We ran DFT-r2SCAN on Y<sub>5</sub>Ni<sub>2</sub>As in I4/mcm, #140 and found that its optical absorption per unit volume of a small spherical particle in water between 400 and 700 nm is 20 μm²/μm³ and its optical absorption per unit volume of a small spherical particle in water between 700 and 1350 nm is 6.0 μm²/μm³.